Simulation summary

* Ge₃Sb₂Se₂Te₄ (space group Cm, #8), neutral missing Ge atom (site 1 of 3), 33-atom cell, from the pure elements: r2SCAN+rVV10 ΔEf 0.47 eV